DFT results

hafnon (hafnium(IV) silicate), H_i-N_O, charge 0, atom: O with 1 Si at 1.63 Å and 2 Hf at 2.14 to 2.29 Å, 2.1 Å from the defect | PBEsol ΔSCF on r²SCAN geometries (remark: such values missed their lab check) | core-level O 1s binding-energy shift (relative to the perfect crystal) 0.10 eV
α-cristobalite SiO2(101) with 4.9 F per nm², etch step (*O)2SiF2 + ClF3(g) → (*O)SiF3 + *OClF2 (ClF3 breaking the Si-O back bond; once the site has reacted with 1 HF), 1.63 nm² cell | HSE06-D3(BJ)//r²SCAN+rVV10 with a CCSD(T) cluster correction (remark: not checked against measurements) | adsorption energy before reaction (negative if bound) -0.28 eV
Σ21 (4-21)[11-2] symmetric tilt grain boundary in rock-salt MgO | r²SCAN | radius of the largest interstitial hole, to the nearest nucleus 2.45 Å
amorphous oxide of In and Zn in the atomic ratio 1:1, In atom (with a share of the trapped electrons; neighbours O at 2.10, 2.13, 2.19 and 2.21 Å; nearest metal Zn at 2.91 Å; 2.13 Å from the defect) at an O vacancy holding one H (charge -1; as H on metal; the missing O was bonded to 4 In; nearest metals In at 1.9 Å, In at 2.1 Å, In at 2.3 Å, In at 2.6 Å and Zn at 3.1 Å) | r²SCAN (remark: not checked against measurements; a learned potential made the glass; it may ionize in a larger cell; metals trap two of the electrons, and in HSE06 such forms are almost never as stable as charge +1; without the cell's charged background, about 0.2 eV higher per unit of positive charge; with the core hole its sign may differ) | initial-state In 1s binding-energy shift (relative to its element's mean in the defect-free film) 0.41 eV | initial-state In 1s binding-energy shift (relative to the same atom without the defect) 0.07 eV
a shorted capacitor of tetragonal (P4mm) PbTiO3 (001) between SrO-ended SrRuO3(001) electrodes, 17 cation planes thick, ending in TiO2, cubic perovskite SrRuO3 strained to fit the film, abrupt single-domain model, with Sn in place of all the outermost cations at its top interface, polarized away from the top interface, at the interface that the polarization points away from | r²SCAN+rVV10 (remark: not checked against measurements) | areal density of contacts from the film's Sn to the electrode's O 6.6 per nm² | shortest length of contacts from the film's Sn to the electrode's O 2.34 Å | mean length of contacts from the film's Sn to the electrode's O 2.34 Å | areal density of contacts from the film's O to the electrode's Sr 26.6 per nm² | shortest length of contacts from the film's O to the electrode's Sr 2.62 Å | mean length of contacts from the film's O to the electrode's Sr 2.62 Å
surface-hydroxylated (0001) α-Al2O3 (areal density of bridging OH = 15.3 nm⁻²), surface O atom (bonded to Al, and to Mo of the adsorbate; 0.6 Å above the adsorbate-free surface's top heavy atom) beside the adsorbed product of the step O-MoF5* + H2O → O-MoF4(OH)* + HF (earlier: MoF6 binds at O-H and loses F as HF), coverage = 0.73/nm2 | HSE06 ΔSCF on r²SCAN+rVV10 geometries (remark: its lab check passed, but had no case like this; the product may have lower forms; less sure, as electrons probably drifted into a level that the hole pulls down) | core-level O 1s binding energy (from the vacuum level of the adsorbate-free surface, calibrated to one measured line) 536.18 eV | core-level O 1s binding-energy shift (relative to the substrate's own line) 2.02 eV
unrelaxed (coherent) Si0.5Ge0.5(001)-(2×1) layer with the in-plane lattice of Si, −2.0% strain, H-terminated surface, reaction H(g) + H* → H2(g) (abstraction by a radical) at a surface Si atom, 2.36 nm² slab cell | HSE06-D3(BJ)//r²SCAN+rVV10 with a CCSD(T) cluster correction (remark: not checked against measurements; one random arrangement of the alloy) | reaction energy (from the separated reactants to the separated products) -1.10 eV | reaction energy (from the separated reactants to the adsorbed products, before desorption) -1.13 eV | desorption energy of the gaseous product 0.03 eV
subsurface interstitial F under the Al/Rh-terminated RhAl(110) surface, 1.3 F atoms/nm², most stable site 2.15 to 4.3 Å deep | r²SCAN+rVV10 on rescaled rev-vdW-DF2 geometries (remark: the same calculation in rev-vdW-DF2 missed its lab check on pure metals; reference state: has an imaginary mode, so a lower structure may lie near) | energy relative to F on the surface 4.74 eV
surface reaction PFO_ads → PF_ads + O_ads on single-crystal Ru(0001) | harmonic transition-state theory on rev-vdW-DF2 (remark: this method missed its lab check on barriers) | log10 of the forward rate constant in s⁻¹ (200 °C) 3.0 | log10 of the forward rate constant in s⁻¹ (300 °C) 4.7 | log10 of the forward rate constant in s⁻¹ (400 °C) 6.0 | log10 of the backward rate constant in s⁻¹ (300 °C, per site at unit coverages) -1.2
the gas-phase dissociative electron attachment e⁻ + TiCl4(OMe2) → TiCl3(OMe2) + Cl⁻ | r²SCAN-D4//ωB97X-D3(BJ) (remark: not checked against measurements) | thermochemical threshold energy at 0 K -0.08 eV
amorphous In-Ga-Zn oxide (In:Ga:Zn = 2:1:1), Ga atom (bonded to 5 O; to 4 O without the defect; 3.65 Å from the defect) at an O vacancy holding one H (charge +1; as H on metal; the missing O was bonded to 1 In, 1 Ga and 2 Zn; nearest metals In at 1.9 Å, Zn at 2.0 Å, Zn at 2.1 Å, Ga at 2.2 Å and Ga at 3.6 Å) | LAK on r²SCAN geometries (remark: such values missed their lab check; a learned potential made the glass) | quadrupole coupling C_Q of ⁷¹Ga -9.3 MHz
zincite (zinc monoxide), Ni_Zn, defect charge +1, spin moment 3 μB, concentration 1·10²⁰ cm⁻³, RTA solution at T = 300 K, neglecting scattering by free electrons and holes | PBEsol (partly with r²SCAN force constants) + T-matrix and Boltzmann transport (remark: the same calculation in r2SCAN missed its lab check on dopants that give free carriers; the defect's scattering is probably a little low; leaves out scattering by the defect's spin or reorientation) | phonon frequency (below which 50% of the heat is carried) 2.0 THz | phonon mean free path (below which 50% of the heat is carried) 140 nm
zincblende gallium monoarsenide (No. 216), Fe_Ga, charge state 0, 5 unpaired spins, defect concentration 1e20 cm⁻³ | HSE06 (partly with r²SCAN force constants) + T-matrix and Boltzmann transport (remark: the same calculation in r2SCAN missed its lab check; leaves out scattering by the defect's spin or reorientation; the change in the bonds probably reaches beyond the atoms calculated) | lattice thermal conductivity at 300 K (with only the defect's mass change) 45.2 W/(m K) | lattice thermal conductivity at 300 K (with only the defect's force-constant change) 37.1 W/(m K)
a shorted capacitor of tetragonal (P4mm) PbTiO3 (001) between Pt(001) electrodes, 17 cation planes thick, ending in TiO2, fcc Pt strained to fit the film, abrupt single-domain model, planes counted from the interface that the polarization points away from | r²SCAN+rVV10 (remark: not checked against measurements) | density of states at the Fermi level in cation plane 1 0.054 per eV per cation | density of states at the Fermi level in cation plane 2 0.0044 per eV per cation | density of states at the Fermi level in cation plane 3 0.0018 per eV per cation | density of states at the Fermi level in cation plane 4 8.4e-05 per eV per cation | density of states at the Fermi level in cation plane 5 4.2e-05 per eV per cation | density of states at the Fermi level in cation plane 6 3.4e-06 per eV per cation
Al8Mo3 (C2/m), Al-Mo divacancy, cell with β = 101° | PBEsol (remark: the same calculation in r2SCAN missed its lab check on diffusion in compounds; a lower path may exist) | migration barrier (along b) 3.12 eV | activation energy of diffusion, formation plus migration (along b, stoichiometric crystal at 300 °C) 6.10 eV | migration barrier counted from the lowest metastable state on its path (along b) 2.62 eV | migration barrier (along c) 3.77 eV | activation energy of diffusion, formation plus migration (along c, stoichiometric crystal at 300 °C) 6.74 eV | migration barrier counted from the lowest metastable state on its path (along c) 3.35 eV
P21/c ZrO2 with 6.25% of the cations replaced by Ti, epitaxial constraint: polar phase (111), biaxial strain -2%, orientation of lowest energy for this phase, 1 SQS, Zr30Ti2O64 | r²SCAN+rVV10 (remark: the monoclinic phase is strongly distorted) | volume per cation site 34.55 Å³ | mean in-plane stress (positive if tensile) -2.8 GPa
gas-phase DI channel e⁻ + Ir(O)H → 2e⁻ + IrO⁺ + H | B2GP-PLYP-D3(BJ)//ωB97X-D3(BJ) (remark: not checked against measurements) | thermochemical threshold energy at 0 K 12.46 eV
5-layer stack of WS2 in AbA BcB CbC BcB AbA stacking, sites labeled bottom to top, uppercase for anions and lowercase for cations | optB86b-vdW (remark: not checked against measurements) | spacing between the facing atomic planes of layers 1 and 2 (from the bottom) 3.067 Å | spacing between the facing atomic planes of layers 2 and 3 (from the bottom) 3.074 Å | spacing between the facing atomic planes of layers 3 and 4 (from the bottom) 3.074 Å | spacing between the facing atomic planes of layers 4 and 5 (from the bottom) 3.067 Å
Mo(110) (clean surface), Hf atom (bonded to 4 N, and to Mo of the surface) of intact adsorbed Hf(NMe2)4, coverage = 0.89/nm2 | PBEsol ΔSCF on r²SCAN+rVV10 geometries (remark: not checked against measurements; less sure for a transition metal in a compound) | core-level Hf 4f7/2 binding-energy shift (relative to Hf bonded to 4 N in gaseous Hf(NMe2)4, after adding the adsorbate-free surface's work function) -0.28 eV
cubic indium monoarsenide (No. 216), Sb_In, q = +2, no scattering by free electrons or holes | PBEsol (partly with r²SCAN force constants) + T-matrix and Boltzmann transport (remark: the same calculation in r2SCAN missed its lab check on dopants that give free carriers; the defect's scattering is probably a little low; the host's gap nearly or wholly closes in this functional) | lattice thermal conductivity at 300 K (1e17 defects/cm³) 20.8 W/(m K) | lattice thermal conductivity at 300 K (1e18 defects/cm³) 20.7 W/(m K) | lattice thermal conductivity at 300 K (1e19 defects/cm³) 20.0 W/(m K) | lattice thermal conductivity at 300 K (1e20 defects/cm³) 16.4 W/(m K) | lattice thermal conductivity at 300 K (1e21 defects/cm³) 10.2 W/(m K)
gaseous Mg(OH)(OiPr)⁻, doublet, anion of: hydroxo(isopropoxo)magnesium | ωB97X-D3(BJ) | Hirshfeld charge on the Mg atom 0.04 e | Hirshfeld charge on the hydroxo ligand -0.47 e | Hirshfeld charge on the isopropoxo ligand -0.56 e | Hirshfeld spin population on the Mg atom 0.90 | Hirshfeld spin population on the hydroxo ligand 0.06 | Hirshfeld spin population on the isopropoxo ligand 0.04
aqueous-phase conversion of [In(C4H4O6)(H2O)4]⁺ to [In(C4H4O6)(OH)(H2O)2] with release of H2O and H⁺, ligand, in any protonation state: L-tartrate | ωB97M-V/C-PCM//B3LYP-D4 with no outer waters and a literature proton hydration energy (remark: the same calculation in ωB97M-V/SMD missed its lab check) | pKa at 25 °C -3.9
bare W(110) vs. amorphous Si3N4 (4.3 nm⁻² NH2, 4.3 nm⁻² NH), initial uptake of bis(cyclopentadienyl)dimethylhafnium with no inhibitor, precursor pressure of 10 Pa | transition-state theory on rev-vdW-DF2//r²SCAN+rVV10 (no better than guessing on published processes) (remark: this method missed its lab check on sticking probabilities; first steps on ideal surfaces, not a film's selectivity; one patch of a glass that a learned potential made; the slab has a lower form; this approach missed its lab check on selectivity; uptake on W(110) may be too high) | log10 of the uptake rate on W(110) over that on Si3N4 (150 °C) 9.5 | log10 of the uptake rate on W(110) over that on Si3N4 (250 °C) 9.0 | log10 of the uptake rate on W(110) over that on Si3N4 (350 °C) 8.7
GaF2(OH)⁺ → OH⁺ + GaF2 (gas phase) | ωB97M-V//ωB97X-D3(BJ) (remark: not checked against measurements) | dissociation energy at 0 K 5.28 eV
vapor-phase elimination of atomic F from CuFCl to give CuCl | B2GP-PLYP-D3(BJ)//ωB97X-D3(BJ) (remark: not checked against measurements) | bond dissociation energy at 0 K 2.84 eV
gas-phase reaction TePh2 → TePh + Ph | a collision-limit estimate on ωB97M(2)//PBE0-D3(BJ) (remark: not checked against measurements) | log10 of an upper bound on the high-pressure rate constant in s⁻¹ (200 °C) -11.3 | log10 of an upper bound on the high-pressure rate constant in s⁻¹ (300 °C) -6.0 | log10 of an upper bound on the high-pressure rate constant in s⁻¹ (400 °C) -2.2
Ruddlesden-Popper Sr2TiO4 with 4 Ca for Sr in 4 formula units, lowest arrangement found, stress-free, space group P-421m, the ideal Ruddlesden-Popper cell's axes a ≤ b | r²SCAN+rVV10 (remark: not checked against measurements) | lattice constant a 3.861 Å | lattice constant b 3.861 Å | lattice constant c 12.106 Å | volume per formula unit 90.23 Å³ | mean bond angle at the anions that join octahedra 174.0 degrees
isolated neutral Ag–Bi diatomic system, best candidate found for the electronic ground state | scalar-relativistic r²SCAN | energy of the next electron configuration found above the lowest (0.4 Å apart) 0.18 eV | energy of the next electron configuration found above the lowest (0.6 Å apart) 0.03 eV | energy of the next electron configuration found above the lowest (1.2 Å apart) 0.18 eV | energy of the next electron configuration found above the lowest (1.3 Å apart) 0.52 eV | energy of the next electron configuration found above the lowest (1.4 Å apart) 0.21 eV | energy of the next electron configuration found above the lowest (1.5 Å apart) 0.72 eV
amorphous mixed oxide of indium, gallium and zinc in the atomic proportions 5:1:6, O atom (bonded to 2 In and 2 Zn; 3.42 Å from the defect) at an O vacancy holding one H (charge -1; as H on metal; the missing O was bonded to 2 In and 2 Zn; nearest metals In at 1.6 Å, In at 1.9 Å, In at 2.5 Å, Zn at 2.5 Å and Zn at 2.8 Å) | r²SCAN (remark: such values missed their lab check; a learned potential made the glass; it may ionize in a larger cell; metals trap two of the electrons, and in HSE06 such forms are almost never as stable as charge +1; includes a lasting rearrangement of the glass) | quadrupole coupling C_Q of ¹⁷O 3.81 MHz | field-gradient asymmetry η 0.33
m-ZrO2 (space group P21/c) with substitutional Al at 3.12% and Ga at 3.12% of cation sites plus charge-compensating vacancies at 1.56% of O sites, zero stress, one Zr30AlGaO63 special quasirandom structure (SQS) | r²SCAN+rVV10 (remark: not checked against measurements) | Hill bulk modulus 187 GPa | Hill shear modulus 84 GPa
single Pd atom adsorbed on a free-standing 1H-MoS2 monolayer containing one substitutional Nb at one Mo site | RPBE on r²SCAN+rVV10 geometries (remark: not checked against measurements) | barrier to pass through the sheet from where it lands 5.48 eV
Al-decorated O vacancy (2 adjacent Hf replaced with 2 Al) in the vicinity of the a-HfO2-on-a-In2O3 interface, 5.4 angstroms inside the HfO2 (amorphous) from interface 1 | HISS (remark: one site in one model; a nearby site is lower; a lower state of another sort isn't counted; a lower structure may be missing; includes a wider rearrangement of the stack; a hybrid's energy for a metal is a doubtful reference; not checked against measurements) | passivation reaction energy (negative if exothermic) exchanging atoms with fcc Al and hcp Hf (Fermi level at mid-gap of amorphous In2O3) 5.82 eV